DFT results

Q: What does r2SCAN give for BaB2HfO6 [R-3c]?
A: The hole mass (harmonic mean over directions) is 4.412 m_e.

Q: What does r2SCAN give for Ca2MgPAs [Cmc21]?
A: The lattice constant a is 4.219 Å, the lattice constant b is 15.95 Å, the lattice constant c is 7.285 Å, the density is 2.851 g/cm³, the mean distance to the nearest neighbour is 2.708 Å and the shortest distance from Mg to its first shell of neighbours is 2.526 Å.

Q: What does optB86b-vdW give for Nb4Ti2Mo3 intermetallic [P-3m1]?
A: The density of states within about 0.2 eV of the Fermi level is 1.198 states/eV per atom.

Task: estimate the HSE06 result for CoNi2Cd3 intermetallic [P4/mmm].
Answer: lowest optical phonon at the zone centre (negative if imaginary) 95.28 cm⁻¹

Task: estimate the HSE06 result for HgTl2PbBr4 (mercury thallium lead bromide) [C2/m] (-2.25% biaxial strain in (010), no Poisson relaxation).
Answer: computed band gap 2.24 eV

Task: estimate the MS0 result for Ba3SrO4 (barium strontium oxide) [Cmmm].
Answer: formation energy -2.75 eV per atom

Q: What does PET-OMat-S (machine-learned potential) give for Zr2AuAg [Cmmm]?
A: The bulk modulus is 100 GPa.

Q: What does HSE06 give for orthorhombic BeSiN2 [Pna21]?
A: The lattice constant a is 4.963 Å, the lattice constant b is 5.729 Å, the lattice constant c is 4.660 Å, the density is 3.264 g/cm³ and the mean distance to the nearest neighbour is 1.739 Å.
Experiment gives it a = 2.869, c = 4.668 Å (mean value; basic cell, superstructure ignored, on the paper's own axes) and a density of 3.24 g/cm³ (298 K, X-ray).

Task: estimate the r2SCAN result for KBaTa2O6 [Fm-3m].
Answer: computed band gap 0.00 eV

Q: What does LDA give for GaAlB2Sb4 [Amm2]?
A: The formation energy is 0.28 eV per atom.

Task: estimate the r2SCAN-L result for Ba4N2FCl [R-3m].
Answer: computed band gap 1.08 eV

Q: What does B3PW91 give for InGa5As6 (indium gallium arsenide) [Pmm2] (using the InGa5P6 cell parameters)?
A: The computed band gap is 2.13 eV.

Q: What does r2SCAN give for PdAgO2 (palladium silver oxide) [Pmmm] (-1% biaxial strain parallel to (001))?
A: The longest distance from Pd to its first shell of neighbours is 2.004 Å and the strain normal to the (001) plane is 1.001 %.

Q: What does PBEsol give for NiPt2Au9 intermetallic [C2/m] (+3% biaxial strain in (001), no Poisson relaxation) (remark: without LO-TO splitting)?
A: The highest zone-center phonon is 168 cm⁻¹.

Task: estimate the r2SCAN result for LuZr2N3 [I4/mmm].
Answer: resistivity times mean free path, ρλ (along c) 16.53 10⁻¹⁶ Ω m²

Q: What does HSE06 give for In6P2As3Sb [P-4m2]?
A: The computed smallest direct gap is 0.425 eV and the hole mass (harmonic mean over directions) is 0.088 m_e.

Task: estimate the LDA result for PtSi (platinum silicide) [P4/nmm].
Answer: lowest optical phonon at the zone centre (negative if imaginary) 100.1 cm⁻¹

Q: What does r2SCAN+rVV10 give for SnSe2 (tin selenide) [R-3m] (remark: without LO-TO splitting)?
A: The highest zone-center phonon is 252 cm⁻¹.

Task: estimate the LDA result for SrZrPt2 intermetallic [P4/mmm].
Answer: density of states within about 0.2 eV of the Fermi level 0.540 states/eV per atom and mean Fermi velocity 4.847 10⁵ m/s

Task: estimate the LDA result for MgCo intermetallic [P4/mmm].
Answer: magnetic moment 0.50 μB per atom

Task: estimate the evGW0@r2SCAN result for Li6OTe2 [P-3m1].
Answer: computed band gap 2.85 eV

Q: What does r2SCAN+rVV10 give for Hf3Se3S2Te [P1]?
A: The formation energy is -1.55 eV per atom.

Task: estimate the r2SCAN+SOC result for Hf2Ti4C3N [C2].
Answer: formation energy -1.13 eV per atom

Task: estimate the r2SCAN+D3(BJ) result for Zn2BrCl3 [Fmm2] (remark: doubtful).
Answer: hole mass (harmonic mean over directions) 2.257 m_e

Task: estimate the rVV10 result for MgSnO2 (magnesium tin oxide) [I4mm] (+0.5% biaxial strain parallel to (100)) (remark: without LO-TO splitting).
Answer: highest zone-center phonon 554 cm⁻¹

Task: estimate the r2SCAN result for MgCdGe2P4 [I-4].
Answer: lowest optical phonon at the zone centre (negative if imaginary) 82.57 cm⁻¹, mean electronic relative permittivity 9.497 and long-wavelength refractive index (mean over directions) 3.082

Task: estimate the SevenNet-0 (machine-learned potential) result for Sr3OS2 [P-3m1].
Answer: bulk modulus 62 GPa

Q: What does optB88-vdW give for Sc3Pt2Zn [P4/mmm]?
A: The volume is 18.0 Å³ per atom.

Q: What does PBEsol give for CdHgZn2S4 (cadmium mercury zinc sulfide) [Cm] ([010] axis strained uniaxially by +1.5%) (remark: doubtful)?
A: The mean electronic relative permittivity is 7.028 and the long-wavelength refractive index (mean over directions) is 2.651.

Q: What does PET-MAD-S 1.6 (machine-learned potential) give for BaHgAsH [P4/nmm] (-0.5% biaxial strain in the (001) plane) (remark: without LO-TO splitting)?
A: The highest zone-center phonon is 746 cm⁻¹.

Q: What does PBEsol+SOC give for MoF3 [R-3c] (remark: not the ground state)?
A: The magnetic moment is 0.75 μB per atom.

Task: estimate the SevenNet-0 (machine-learned potential) result for ScPtNiCu intermetallic [Pmmm].
Answer: volume 14.3 Å³ per atom